First-principles data

At the PBEsol level, a Fe4Ni3(11-20) slab (R3m, No. 160) (3.7 Å slab) shows a net magnetization of 1.89 μB/atom.